Calculated properties

crystal & space group & system & observed & method & theoretical band-gap energy [eV] \\
\hline
RhPt$_{5}$ intermetallic & - & (100) surface slab, about 10 Å thick, with iridium in place of the outermost platinum & - & hybrid DFT (HSE06) & 0.00 \\
Nb4Ir5Zn & P4/mmm & (110) surface, 8.1 Å film & - & DFT (r2SCAN) & 0.00 \\
hexagonal rhodium monoboride & - & - & - & DFT (r2SCAN) & 0.00 \\
Zn$_{2}$SnGeAs$_{4}$ & I$\bar{4}$ & (100) facet, 8.6-Å-thick slab & - & hybrid DFT (HSE06) & 0.61 \\
Hf$_{2}$PtS$_{2}$Se$_{4}$ & Cm & - & - & HSE06+D3(BJ) & 1.48 \\
K3Na3As2PH3 & R3 & - & - & DD-RSH-CAM & 2.00 \\
ZrPd$_{8}$ intermetallic & Immm & - & - & hybrid DFT (HSE06) & 0.00 \\
potassium rhodium telluride KRhTe$_{2}$ & P$\bar{3}$m1 & (10$\bar{1}$0) facet, 10.6-Å-thick slab & - & hybrid DFT (HSE06) & 0.58 \\
Sc$_{4}$FeGa intermetallic & - & (010) surface slab, ≈12-Å-thick layer with the outermost Sc substituted by Hf, indices in the ordered crystal's lattice basis & - & hybrid DFT (HSE06) & 0.00 \\
NpRh$_{3}$ intermetallic & R$\bar{3}$m & - & NpRh3 (Pm-3m): band gap = 0 eV (a metal, no gap) & HISS & 0.00 \\
YScCu intermetallic & P4/nmm & (101) facet, 11.1-Å-thick slab & - & hybrid DFT (HSE06) & 0.00 \\
radium oxide & - & (11$\bar{2}$0) surface slab, about 12 Å thick, with barium in place of the outermost radium & - & hybrid DFT (HSE06) & 2.08 \\
Al$_{10}$As$_{5}$P$_{3}$Sb$_{2}$ & Pm & - & - & r²SCAN-L & 0.00 \\
MgHf2S4 & C2/m & - & - & mBEEF & 0.00 \\
Pt$_{3}$SSe$_{2}$Te$_{3}$ & Cm & - & - & rev-vdW-DF2 & 0.00 \\
In$_{5}$Bi intermetallic & R32 & - & - & DFT (LDA) & 0.00 \\